Computed values

diamond-cubic Ge, point defect Pt$_{Ge}$, at the measured lattice, charge -1, spin 1/2, about Cs symmetry, nucleus: Ge with 4 Ge at 2.45 to 2.49 Å, 3.85 Å from the atom with the most spin, mean of 2 alike; r²SCAN on HSE06 geometries (remark: sensitive to the k-mesh; rough, as it's sensitive to the k-mesh; the isotropic part lacks core polarization); isotropic hyperfine coupling A$_{iso}$ of the ⁷³Ge nucleus -12.5 MHz; b(⁷³Ge) (hyperfine tensor with A∥ = a + 2b) -1.08 MHz